First-principles data

compound, space group, observed, method, remark, result
Cd5HgS4Te2, "R3, #146", -, Stillinger-Weber (force field), -, bulk modulus 54 GPa
Au2CrO2, "P-3m1, #164", -, PBEsol, doubtful, DOS within ~0.2 eV of EF 0.500 states/eV per atom
Be2Cd2S3Se, "Amm2, #38", -, mBJ, -, hole eff. mass (directional harmonic avg.) 0.593 m_0
AlBaInPt, "Cm, #8", -, r2SCAN, -, volume 26.8 Å^3/atom
BaS2Se2Y2, "Cccm, #66", -, r2SCAN, -, ΔHf -2.15 eV/atom
GaHSe, "P1, #1", -, PBEsol+D3, -, lowest Γ-point phonon frequency excluding acoustic modes (imaginary reported as negative) -56.46 cm⁻¹
Ag2Cu2TiSe4, I-42m, -, r2SCAN+SOC, -, hole eff. mass (directional harmonic avg.) 0.776 m_0
GeTi, "Cmcm, #63", GeTi (Pnma): resistivity 152.2 μΩ cm (298 K), PBEsol, -, electron-phonon resistivity at 300 K 30.8 uOhm cm